With SevenNet-l3i5 (machine-learned potential), we obtain for ScAlO<sub>3</sub> (R-3c, #167) (remark: doubtful: the cell is unstable against strain in DFT) an elastic modulus C<sub>11</sub> of -1819 GPa, an elastic modulus C<sub>12</sub> of 2415 GPa, an elastic modulus C<sub>13</sub> of 95.90 GPa, an elastic modulus C<sub>33</sub> of 298.5 GPa and an elastic modulus C<sub>44</sub> of 11.88 GPa.
With DFT-PBE, we obtain for a Pb substitutional on Al in ordered AlAs<sub>0.75</sub>P<sub>0.25</sub> (P-43m, #215) (1 out of 16) a total magnetic moment per cell of 0.924 μB and a maximum local spin moment of 0.099 μB.
Calculations on a (100)-oriented surface of naumannite (Ag<sub>2</sub>Se) (slab thickness = 9.0 Å) with HSE03 yield an electron affinity of 4.07 eV.
Calculations on Er substituting for Al in layered hexagonal AlN (P63/mmc) (1 in 16) with DFT-PBE yield a cell parameter a of 3.363 angstrom, a unit-cell edge length c of 4.240 angstrom, a ⟨d⟩ from the doped site to its 5 NNs of 2.176 angstrom and a change in cell volume per atom of 4.418 %.